{"compound": "non-crystalline HfO2 with 6.7 F atoms per square nanometre", "system": "reaction Hf* + 4 F* + 3 Si(CH3)3(OCH3)(g) → Hf vacancy + HfF(OCH3)3(g) + 3 SiF(CH3)3(g) at a top Hf atom (originally bonded to 5 F and 1 O), 1.19 nm² cell", "method": "RPBE//r²SCAN+rVV10", "remark": "r2SCAN+rVV10 missed its lab check on which materials etch; one patch of a glass that a learned potential made; the surface is metastable, as it has a lower form", "overall reaction energy per removed atom [eV]": 1.15}
{"compound": "GaF3(01-12) + 1 GaF3 unit", "system": "reaction Ga* + 3 F* + 3 SiCl4(g) → GaCl3(g) + 3 SiFCl3(g) at the added Ga atom (originally bonded to 6 F), 2.01 nm² cell", "method": "rev-vdW-DF2//r²SCAN+rVV10", "remark": "r2SCAN+rVV10 missed its lab check on which materials etch", "overall reaction energy per removed atom [eV]": -0.39}
{"compound": "bulk ZrF4 crystal", "space_group": "C2/c", "system": "etch reaction ZrF4(s) + 2 HBr(g) → ZrF2Br2(g) + 2 HF(g)", "method": "r²SCAN+rVV10", "overall reaction energy per removed atom [eV]": 2.95}
{"compound": "fivefold-coordinated site on the α-AlF3 (01-12) surface", "system": "reaction Al* + 3 F* + 2 CO(g) → Al vacancy + AlF3(CO)2(g) at a top Al atom (originally bonded to 5 F), 1.92 nm² cell", "method": "RPBE//r²SCAN+rVV10", "remark": "not checked against measurements", "overall reaction energy per removed atom [eV]": 2.53}